When nitrogen substituting for sulfur in 2H-tin disulfide (+1.6% (0001) epitaxial strain, dopant fraction 1/18) is calculated with PBE+D3(BJ), the net spin moment of the cell is 1 μB and the largest spin moment on one atom is 0.624 μB. We ran DFT (PBEsol) on a neutral Ge-on-Cr antisite in a sheet of GeCr2SiSe6 (30-atom cell) (remark: doubtful: the moment doesn't fit the electron count, so bands are partly filled on this k-mesh) and found that its net spin moment of the cell is 14.5 μB and its largest spin moment on one atom is 2.812 μB. When indium substituting for silicon (next to 4 Si) in cubic Si5Ge3 [P-43m] (20% In substitution) is calculated with r2SCAN meta-GGA (remark: doubtful), the net spin moment of the cell is 0.312 μB and the largest spin moment on one atom is 0.049 μB. We ran r2SCAN+D4 on a neutral potassium vacancy in antifluorite potassium oxide (simulation box of 48 atoms) and found that its net spin moment of the cell is 1 μB and its largest spin moment on one atom is 0.099 μB. When a neutral Zr vacancy (8-fold site) in Zr3GeO8 [I-42m] (24-atom cell) is calculated with DFT-LDA, the net spin moment of the cell is 0.000 μB and the largest spin moment on one atom is 0.000 μB. We ran DFT (PBE) on Cd substituting for Ga in zinc-blende GaSb [F-43m] (12.5% Cd) (remark: doubtful) and found that its net spin moment of the cell is 0.000 μB and its largest spin moment on one atom is 0.000 μB. We ran mBJ on a neutral Zn vacancy in MgZnO2 [P3m1] (36-atom cell) and found that its net spin moment of the cell is 2 μB and its largest spin moment on one atom is 0.477 μB. We ran B3LYP on a neutral potassium vacancy in potassium chloride (simulation box of 32 atoms) (remark: doubtful) and found that its net spin moment of the cell is 1 μB. When arsenic substituting for oxygen (next to 1 Si and 2 Ti) in orthorhombic titanium orthosilicate [Pmn2_1] (12.5% As substitution) is calculated with HSE06 hybrid DFT, the net spin moment of the cell is 1 μB and the largest spin moment on one atom is 0.322 μB. We ran DFT (PBEsol) on the neutral hydrogen interstitial in aluminum nitride (simulation box of 48 atoms) and found that its net spin moment of the cell is 0.999 μB and its largest spin moment on one atom is 0.260 μB. We ran PBE+U on the neutral fluorine interstitial in rhodochrosite (manganese carbonate) [R-3c] (simulation box of 40 atoms) and found that its net spin moment of the cell is 1 μB and its largest spin moment on one atom is 4.706 μB. We ran DFT (PBE) on a neutral aluminum vacancy in aluminum antimonide (simulation box of 32 atoms) (remark: doubtful) and found that its net spin moment of the cell is 0.078 μB and its largest spin moment on one atom is 0.002 μB. We ran DFT (PBEsol) on Cu substituting for Zn (site 3 of 4) in MgZn2O3 [P3m1] (8.33% Cu) (remark: doubtful) and found that its net spin moment of the cell is 0.998 μB and its largest spin moment on one atom is 0.547 μB. When a neutral gallium self-interstitial in trigonal gallium aluminum nitride GaAlN2 [P3m1] (simulation box of 36 atoms) is calculated with DFT (PBE), the net spin moment of the cell is 1 μB and the largest spin moment on one atom is 0.183 μB. When a neutral nitrogen vacancy (next to 3 Ge) in rhombohedral Ge3Si3N8 [R3] (simulation box of 28 atoms) is calculated with DFT (PBEsol), the net spin moment of the cell is 0.926 μB and the largest spin moment on one atom is 0.113 μB. When tungsten substituting for tantalum in behierite (BTaO4) (substituted fraction x = 1/6) is calculated with WC, the net spin moment of the cell is 1 μB and the largest spin moment on one atom is 0.667 μB. We ran r2SCAN meta-GGA on nitrogen substituting for oxygen (site 10 of 10) in monoclinic tantalum vanadium oxide Ta3VO10 [Pm] (2.5% N substitution) and found that its net spin moment of the cell is 1 μB and its largest spin moment on one atom is 0.612 μB. When a neutral Ti vacancy in TiSi2O6 [C222] (36-atom cell) is calculated with DFT-LDA, the net spin moment of the cell is 4 μB and the largest spin moment on one atom is 0.909 μB. We ran DFT (PBE) on a neutral aluminum vacancy in trigonal indium gallium aluminum nitride In2GaAlN4 [P3m1] (simulation box of 32 atoms) and found that its net spin moment of the cell is 2.911 μB and its largest spin moment on one atom is 0.449 μB. We ran DFT-LDA on O substituting for N (next to 4 Al and 2 Sc) in Sc3Al2N5 [I4/mmm] (10% O) (remark: doubtful) and found that its net spin moment of the cell is 0.002 μB and its largest spin moment on one atom is 0.000 μB. When a neutral P-on-Al antisite (site 3 of 4) in In2Al4NP5 [P1] (24-atom cell) is calculated with WC, the net spin moment of the cell is 0.004 μB and the largest spin moment on one atom is 0.000 μB. We ran DFT (PBEsol) on nitrogen substituting for oxygen in 2H-silver gallium oxide [P6_3/mmc] (25% N substitution) and found that its net spin moment of the cell is 0.980 μB and its largest spin moment on one atom is 0.511 μB. When a neutral carbon vacancy (6-fold site) in rhombohedral aluminum carbide (simulation box of 49 atoms) is calculated with DFT (PBE) (remark: doubtful), the net spin moment of the cell is 2 μB. When the neutral lithium interstitial in rhombohedral bismuth iron aluminum oxide BiFe2AlO6 [R3] (simulation box of 40 atoms) is calculated with r2SCAN+rVV10, the net spin moment of the cell is 1 μB and the largest spin moment on one atom is 3.728 μB.